Q: What does DFT (PBEsol) give for a (110)-oriented surface of Sc-Zr-Cu compound ScZrCu2 in P4/mmm (4.5 Å thick)?
A: The vacuum work function is 3.60 eV.